Simulation summary

Compound & Space group & Case & Method & Surface energy [J/m2] \\
\hline
PdF2 & Pa-3 & (110) surface & r²SCAN & 0.85 \\
cubic NiRuSb$_{6}$(110) surface & Pn$\bar{3}$, No. 201 & treated as non-magnetic & r²SCAN & 0.91 \\
Ba24Rh(BO3)8P7 & P-3m1 & (01-11) surface & r²SCAN & 0.66 \\
triclinic PrFeGe$_{2}$(001) surface & P$\bar{1}$, No. 2 & - & r²SCAN & 1.11 \\
trigonal Ga$_{37}$As$_{34}$(11$\bar{2}$0) surface & P3m1, No. 156 & - & r2SCAN+rVV10 & 0.72 \\
orthorhombic ScNiAl(001) surface & Pnma, No. 62 & treated as non-magnetic & r²SCAN & 1.79 \\
GdYGaHf3N3 & C2/m & (10-1) surface & r²SCAN & 1.83 \\
tetragonal Nb$_{5}$Se$_{4}$(110) surface & I4/m, No. 87 & - & r²SCAN & 0.60 \\
monoclinic ScMoGaGe$_{3}$(11$\bar{2}$) surface & C2, No. 5 & - & r²SCAN & 1.19 \\
monoclinic InSeS(010) surface & P2$_{1}$/c, No. 14 & - & r2SCAN+rVV10 & 0.44 \\
Sr2CaO3 & C2/m & (10-1) surface & r2SCAN+rVV10 & 0.79 \\
tetragonal Li$_{4}$CaO(001) surface & I4/mmm, No. 139 & - & r²SCAN & 0.45 \\